Within HISS, N on O's site near the interface of amorphous Al2O3 on amorphous In3GaZn2O8 (2.4 Å into the amorphous In3GaZn2O8 from interface 1) (remark: one site in one model; a metastable level in HSE06; includes a wider rearrangement of the stack; the same calculation in HSE06 missed its lab check) is found to have a defect level (+3/+2) above EV of a-In3GaZn2O8 of 1.94 eV and a defect level (+1/0) above EV of a-In3GaZn2O8 of 1.72 eV. Within TASK, an O vacancy with added N near the interface of amorphous HfO2 on amorphous In3GaZn2O8 (6.4 Å into the amorphous In3GaZn2O8 from interface 1) (remark: one site in one model; a metastable level in HSE06; the glass itself may hold the carrier; includes a wider rearrangement of the stack; the same calculation in HSE06 missed its lab check) is found to have a defect level (+3/+2) above EV of a-In3GaZn2O8 of 0.57 eV.